Within transition-state theory on PBE0-D3(BJ)//ωB97M-V, the gas-phase reaction Y(OMe)3 + NH3 → Y(NH2)(OMe)2 + MeOH (remark: not checked against measurements; the saddle lies below the separated products; the reactants first form a complex; the barrier from the reactants' complex may be much higher) is found to have a log10 of the rate per molecule in s⁻¹ under 100 Pa of the co-reactant (200 °C) of -0.9, a log10 of the rate per molecule in s⁻¹ under 100 Pa of the co-reactant (300 °C) of 0.6 and a log10 of the rate per molecule in s⁻¹ under 100 Pa of the co-reactant (400 °C) of 1.7.